formula; symmetry; functional; Fermi-level DOS projected onto Y 4d orbitals (per eV per Y atom); Fermi-level DOS projected onto S 3p orbitals (per eV per S atom)
Mg1 S2 Y4; Cmcm; r2SCAN+rVV10; 0.92; 0.065